Calculated properties

- rhombohedral ordered In₀.₂Al₀.₈P₀.₈As₀.₂ in R3m: LAK hole mass (harmonic mean over directions) 0.403 m_e
- monoclinic Fe₅CoGe₆ in P2/m: PBEsol+DMFT largest lasting moment of a d shell in the paramagnet 1.284 μB, largest instantaneous moment of a d shell 2.043 μB
- monoclinic MgCdHgTe₃(010) in Cm, 9.2 Å thick film: HSE06 electron affinity 3.65 eV
- monoclinic RbAuSeS₂(100) in C2/c, 12.1 Å thick film: HSE06 (remark: doubtful: the cells may differ in a second way, such as a distortion that only some of them made, so their differences needn't come from the stated change) distance between the film's outermost nuclei 11.58 Å